First-principles data

According to PET-OMat-S+D3(BJ) (machine-learned potential), rhombohedral BiSb₃Se₂Te₄ [R3m] has a mean atomic volume of 30.5 Å^3/atom. According to PBEsol, NbVO4 [I41md] (-4.5% uniaxial strain along [001]) has a lattice parameter a of 6.712 Å, a c-axis length of 5.622 Å, a ρ of 5.451 g/cm3, an avg. NN distance rNN of 1.950 Å, a minimum first-shell coordination distance d_min of V of 1.947 Å and a longest V–X distance (X = first-shell neighbor) of 1.961 Å.